DFT results

## ordered Ge0.5Si0.5O2 in P3, trigonal, P3 chemical order, 62% hetero-pairs
SevenNet-0 (machine-learned potential) results
energy relative to the P321 order: 4.443 meV/atom